Simulation summary

Crystal; Functional; First-electron trap depth [eV]; Defect correlation energy U [eV]; Binding energy (BE) [eV]
threefold oxygen vacancy next to the dopant in Ti-doped HfO2 at Δμ(O) = −1.6 eV; r2SCAN (Freysoldt); 1.84; 0.376; 0.436